Computed values

ordered Hf0.5Zr0.5O2 (space group Pc), silicon dopant on a hafnium site complexed with an oxygen self-interstitial, polar orthorhombic phase, Hf and Zr in alternate (001) planes, charge +1, spin 1/2, about C1 symmetry, nucleus: O with 2 Zr at 2.11 to 2.29 Å and 2 Hf at 2.16 to 2.27 Å, 3.51 Å from the atom with the most spin | r2SCAN on HSE06 geometries (remark: this charge is never the stable one; in a test radical the isotropic part was over 25% off the all-electron value) | isotropic ¹⁷O hyperfine constant A_iso: -9.49 MHz | anisotropic ¹⁷O hyperfine coupling constant b (A∥ = a + 2b): -6.19 MHz
baddeleyite-type hafnia, aluminum dopant on a hafnium site complexed with a tantalum dopant on a hafnium site, charge +1, spin 1/2, about C1 symmetry, nucleus: O with 1 Al at 1.84 Å and 2 Hf at 2.04 to 2.14 Å, 2.64 Å from the atom with the most spin | HSE06 (remark: a lower, rearranged state exists) | isotropic ¹⁷O hyperfine constant A_iso: -8.52 MHz | anisotropic ¹⁷O hyperfine coupling constant b (A∥ = a + 2b): -7.44 MHz | electric quadrupole interaction constant eQV_zz/h of O-17: -1.22 MHz | quadrupolar asymmetry parameter ηQ: 0.42 | net spin within the atom's Voronoi cell: 0.041 electrons | s-orbital spin population in the atom's PAW sphere: 0.001 electrons
sapphire (aluminum oxide), zinc dopant on an aluminum site complexed with a zirconium dopant on an aluminum site, charge +1, spin 1/2, about C1 symmetry, nucleus: O with 3 Al at 1.86 to 2.02 Å, with the most spin | HSE06 | isotropic ¹⁷O hyperfine constant A_iso: -47.5 MHz | anisotropic ¹⁷O hyperfine coupling constant b (A∥ = a + 2b): -107 MHz | electric quadrupole interaction constant eQV_zz/h of O-17: -11.7 MHz | quadrupolar asymmetry parameter ηQ: 0.29 | net spin within the atom's Voronoi cell: 0.677 electrons | s-orbital spin population in the atom's PAW sphere: 0.011 electrons
wurtzite zinc(II) oxide, rhodium dopant on a zinc site, charge +2, spin 1/2, about Cs symmetry, nucleus: O with 3 Zn at 2.02 to 2.03 Å and 1 Rh at 2.05 Å, 2.05 Å from the atom with the most spin | DD-PBE0 on HSE06 geometries | isotropic ¹⁷O hyperfine constant A_iso: -1.14 MHz | anisotropic ¹⁷O hyperfine coupling constant b (A∥ = a + 2b): -1.95 MHz | electric quadrupole interaction constant eQV_zz/h of O-17: -4.32 MHz | net spin within the atom's Voronoi cell: 0.002 electrons
monoclinic zirconium dioxide, gallium dopant on a zirconium site, charge 0, spin 1/2, about C1 symmetry, nucleus: O with 1 Ga at 1.91 Å and 2 Zr at 2.03 to 2.15 Å, 2.74 Å from the atom with the most spin | PBEsol on HSE06 geometries (remark: a lower, rearranged state exists) | isotropic ¹⁷O hyperfine constant A_iso: -3.76 MHz | anisotropic ¹⁷O hyperfine coupling constant b (A∥ = a + 2b): -8.59 MHz | electric quadrupole interaction constant eQV_zz/h of O-17: -1.83 MHz | net spin within the atom's Voronoi cell: 0.053 electrons
beta-gallium(III) oxide, potassium dopant on a gallium site, charge +2, spin 2, on the Ga site with 4 O at a mean 1.84 Å, about C1 symmetry, nucleus: O with 3 Ga at 2.00 to 2.04 Å and 1 K at 2.26 Å, 3.79 Å from the atom with the most spin | HSE06 (remark: a lower, rearranged state exists; the ground state is unsure) | isotropic ¹⁷O hyperfine constant A_iso: -10.9 MHz | anisotropic ¹⁷O hyperfine coupling constant b (A∥ = a + 2b): -30.7 MHz | electric quadrupole interaction constant eQV_zz/h of O-17: -12.8 MHz | quadrupolar asymmetry parameter ηQ: 0.03 | net spin within the atom's Voronoi cell: 0.784 electrons | s-orbital spin population in the atom's PAW sphere: 0.011 electrons
rock-salt magnesia, boron dopant on a magnesium site complexed with a boron dopant on a magnesium site, charge +1, spin 1/2, about C2 symmetry, nucleus: O with 6 Mg at 2.01 to 2.13 Å, 4.05 Å from the atom with the most spin, mean of 2 alike | r2SCAN on HSE06 geometries (remark: this charge is never the stable one; in a test radical the isotropic part was over 25% off the all-electron value) | isotropic ¹⁷O hyperfine constant A_iso: -1.42 MHz | anisotropic ¹⁷O hyperfine coupling constant b (A∥ = a + 2b): -0.38 MHz
tetragonal STO (space group I4/mcm), ruthenium dopant on a titanium site, charge 0, spin 1, about C1 symmetry, nucleus: O with 1 Ti at 1.92 Å, 1 Ru at 1.99 Å and 2 Sr at 2.66 Å, 1.99 Å from the atom with the most spin | DD-PBE0 on HSE06 geometries (remark: some of the distortion may be the host's own) | isotropic ¹⁷O hyperfine constant A_iso: -0.15 MHz | anisotropic ¹⁷O hyperfine coupling constant b (A∥ = a + 2b): -3.46 MHz | electric quadrupole interaction constant eQV_zz/h of O-17: -4.05 MHz | net spin within the atom's Voronoi cell: 0.038 electrons
α-quartz silicon dioxide (space group P3221), gallium dopant on a silicon site complexed with a phosphorus dopant on a silicon site, charge +1, spin 1/2, about C1 symmetry, nucleus: O with 1 Si at 1.60 Å and 1 Ga at 1.75 Å, 2.92 Å from the atom with the most spin | PBEsol on HSE06 geometries (remark: HSE06, which gave the structure, may spread the hole too far) | isotropic ¹⁷O hyperfine constant A_iso: -2.13 MHz | anisotropic ¹⁷O hyperfine coupling constant b (A∥ = a + 2b): -18.7 MHz | electric quadrupole interaction constant eQV_zz/h of O-17: -5.15 MHz | net spin within the atom's Voronoi cell: 0.120 electrons